DFT results

r2SCAN+rVV10 gives trichloro(cyclopentadienyl)hafnium adsorbed on bare C54-phase TiSi₂(001) (1.57 nm² supercell) (remark: includes a rearrangement of the surface; the slab has a lower form) a shortest hafnium–silicon distance, from the molecule to the surface of 2.69 angstrom, a shortest chlorine–titanium distance, from the molecule to the surface of 2.38 angstrom, a Δd_max(Hf–Cl)/d0 upon adsorption of 18 % and a net molecular charge in the adsorbed state (Bader partitioning) of -0.57 e.